compound, space group, functional, volume [Å³/atom]
KCdWNbO₆, F4̄3m, PET-OMat-S (machine-learned potential), 13.2